Within r²SCAN + T-matrix and Boltzmann transport, Hf on Si's site in 3C-SiC [F-43m] (neutral, 1e20 defects/cm³) (remark: this method missed its lab check) is found to have a lattice thermal conductivity (LTC) at T = 200 K of 204 W/(m K), a lattice thermal conductivity (LTC) at T = 400 K of 144 W/(m K) and a lattice thermal conductivity (LTC) at T = 600 K of 109 W/(m K).